compound & space group & method & result & observed \\
\hline
SnCdNi$_{3}$S$_{2}$ & R$\bar{3}$m & PBEsol & density 7.21 g/cm³; states at Fermi level 0.44 per eV per atom & - \\
TiLi$_{3}$KSe$_{4}$ & P$\bar{4}$3m & r2SCAN+rVV10 & density 2.77 g/cm³; energy above competing phases 31 meV/atom; cohesive energy 3.77 eV/atom & - \\
CsLi3Cl4 & I-4m2 & r²SCAN & density 2.55 g/cm³; energy above competing phases 29 meV/atom; cohesive energy 3.42 eV/atom & - \\
MgAc$_{2}$Te$_{7}$ & Cmmm & r2SCAN+rVV10 & density 6.90 g/cm³; energy above competing phases 49 meV/atom; cohesive energy 3.88 eV/atom; states at Fermi level 0.17 per eV per atom & - \\
V$_{2}$C & Pnnm & r²SCAN & density 5.86 g/cm³; energy above competing phases -60 meV/atom; cohesive energy 6.22 eV/atom; states at Fermi level 0.38 per eV per atom & V2C (phase not stated): density 5.665 g/cm³ (X-ray) \\
Cd$_{5}$Hg$_{6}$Sr$_{3}$Te$_{2}$ & R$\bar{3}$m & r2SCAN+rVV10 & density 8.70 g/cm³; energy above competing phases 33 meV/atom; cohesive energy 1.98 eV/atom; states at Fermi level 0.28 per eV per atom & - \\
NbNa$_{3}$O$_{4}$ & Pmn2$_{1}$ & r²SCAN & density 2.99 g/cm³; cohesive energy 5.02 eV/atom & NbNa3O4 (monoclinic, C2/m): density 3.84 g/cm³ \\
RaBaNH & R-3m & r2SCAN+rVV10 & density 6.52 g/cm³; cohesive energy 3.38 eV/atom & - \\
Ga$_{5}$V$_{2}$ & P4/mbm & r2SCAN+rVV10 & density 7.00 g/cm³; energy above competing phases -88 meV/atom; cohesive energy 3.89 eV/atom; states at Fermi level 0.19 per eV per atom & - \\
KP$_{8}$ & P$\bar{1}$ & r2SCAN+rVV10 & density 1.99 g/cm³; energy above competing phases 43 meV/atom; cohesive energy 3.42 eV/atom & - \\
Bi$_{6}$Li$_{5}$ & Immm & r2SCAN+rVV10 & density 7.84 g/cm³; energy above competing phases 37 meV/atom; cohesive energy 2.47 eV/atom; states at Fermi level 0.37 per eV per atom & - \\
CaAl$_{2}$O$_{7}$B$_{2}$ & R32 & PBEsol & density 2.40 g/cm³ & - \\
HfNbMo4 & P4/mmm & r²SCAN & density 10.79 g/cm³; energy above competing phases 29 meV/atom; cohesive energy 6.00 eV/atom; states at Fermi level 0.52 per eV per atom & - \\
CdTi$_{2}$C & P6$_{3}$/mmc & PBEsol & density 6.28 g/cm³; states at Fermi level 0.56 per eV per atom & - \\
LuCI & C2/m & r2SCAN+rVV10 & density 7.57 g/cm³; energy above competing phases 1 meV/atom; cohesive energy 5.56 eV/atom; states at Fermi level 0.32 per eV per atom & - \\
CdCs$_{6}$Te$_{4}$ & P6$_{3}$mc & r2SCAN+rVV10 & density 4.38 g/cm³; energy above competing phases -16 meV/atom; cohesive energy 2.65 eV/atom & - \\
PtLu$_{2}$H$_{2}$Se & P$\bar{6}$m2 & r2SCAN+D3 & density 11.40 g/cm³ & - \\
GaCuLa & P$\bar{6}$m2 & r²SCAN & density 6.81 g/cm³; energy above competing phases 20 meV/atom; states at Fermi level 0.64 per eV per atom & - \\
HgLi$_{4}$ & I4/m & r²SCAN & density 4.29 g/cm³; energy above competing phases -6 meV/atom; cohesive energy 1.59 eV/atom; states at Fermi level 0.37 per eV per atom & - \\
TiCaO$_{2}$ & P$\bar{6}$m2 & r²SCAN & density 4.48 g/cm³; energy above competing phases 184 meV/atom; cohesive energy 5.94 eV/atom & - \\
Pt$_{2}$LiSb & Fm$\bar{3}$m & r²SCAN & density 13.55 g/cm³; cohesive energy 4.35 eV/atom; states at Fermi level 0.44 per eV per atom & - \\
PdYGe$_{2}$ & Immm & r²SCAN & density 7.32 g/cm³; energy above competing phases 4 meV/atom; cohesive energy 4.79 eV/atom; states at Fermi level 0.33 per eV per atom & - \\
BaLi$_{2}$SiSe$_{4}$ & I$\bar{4}$2m & r²SCAN & density 4.06 g/cm³; energy above competing phases -13 meV/atom; cohesive energy 3.92 eV/atom & density 4.16 g/cm³ (tetragonal, calculated from X-ray cell) \\
Tc$_{2}$Th & P6$_{3}$/mmc & r²SCAN & density 12.26 g/cm³; energy above competing phases -9 meV/atom; cohesive energy 6.28 eV/atom; states at Fermi level 0.72 per eV per atom & - \\